First-principles data

## Si, S–vacancy complex (S_Si–V_Si), charge +1, spin 1/2, about Cs symmetry, nucleus: Si with 3 Si at 2.34 Å, with the most spin
DD-PBE0 on HSE06 geometries results
N↑ − N↓ in the atom's Voronoi cell: 0.488 electrons